At the r2SCAN+rVV10 level, the (0001) face of MgAl2S4 (magnesium thioaluminate) (space group P-3m1) shows a surface energy per unit area of 0.12 J m⁻². At the r2SCAN level, the (001) face of β-bismuth tantalate shows a surface energy per unit area of 0.75 J m⁻². According to r2SCAN, SrCaYRuO6 (space group P21) has a shear modulus of 73 GPa and a Young's modulus (Y) of 188 GPa. At the the study of adsorption in BEEF-vdW (on RPBE's structures) level, the (0001) face of Nb2CBi2 (space group R-3m) shows a BEEF-vdW ensemble spread of the H* binding energy of 0.12 eV.